Computed values

1. TaAs (space group P63/mmc): GGA-PBE V/N 18 Å³ per atom
2. NbWMo2Se8 (niobium tungsten molybdenum selenide) (space group P3m1, no. 156), P = 6 GPa: GFN1-xTB (tight binding) V/N 17 Å³ per atom
3. SiGe5P8 (space group Pm, no. 6): MACE-MPA-0 (machine-learned potential) V/N 23 Å³ per atom
4. GeSi2O6 (space group C222, no. 21), uniaxial strain ε = +2% along [100]: optB88-vdW V/N 15 Å³ per atom